crystal & space group & system & method & result \\
\hline
ordered Ga0.75Al0.25As0.5Sb0.5 & P1 & Si_Ga (site 2 of 3), 1 of 12 replaced & MACE-MPA-0 (machine-learned potential) & substitution energy 0.73 eV \\
RhCo3Sb12 & R-3 & As_Sb (next to 1 Co, 1 Rh and 2 Sb), 1 of 24 replaced & MACE-MPA-0 (machine-learned potential) & substitution energy 0.15 eV \\
In2BiSe & C2/m & - & r2SCAN meta-GGA & bulk modulus 52 GPa \\
Ru4Pt3 & I4/mmm & Ru_Pt⁰ (next to 8 Pt and 4 Ru), supercell size: 35 atoms & HSE06 hybrid DFT & density of states within about 0.4 eV of the Fermi level 0.704 states/eV per atom \\